Computed values

rev-vdW-DF2 run on Mo(NH3)(CO)4* decomposition to Mo(NH2)(CO)4* + H* over Mo/N-terminated β-Mo2N(001) finished: dTS(N-H), breaking bond = 1.37 Å, ν‡ (magnitude of the imaginary frequency, fixed slab) = 1241 cm⁻¹, net Bader charge of the adsorbate at the transition state = -1.70 e, ΔZPE‡ (forward) = -0.16 eV
rev-vdW-DF2 run on NH2NH(ads) → NH2N(ads) + H(ads) on the Rh(100) surface finished: dTS(N-H), breaking bond = 1.39 Å, ν‡ (magnitude of the imaginary frequency, fixed slab) = 1149 cm⁻¹, net Bader charge of the adsorbate at the transition state = -0.22 e, ΔZPE‡ (forward) = -0.25 eV